Calculated properties

1. ScTaO4 in P-4m2: PBEsol (remark: doubtful) electron effective mass 0.64 m_0
2. SnVSe<sub>4</sub>, two-dimensional (2D) nanosheet, uniaxial strain ε<sub>xx</sub> = -2%, x ∥ shortest lattice vector: PBEsol (remark: doubtful) largest atomic spin magnetic moment 0.000 μB
3. Sn<sub>2</sub>CGe in R3m: PBE formation energy 0.64 eV/atom
4. NiPt<sub>2</sub>IrSi<sub>4</sub> in Pm: LDA (remark: doubtful: it includes the strain energy of another functional's geometry) formation energy -0.69 eV/atom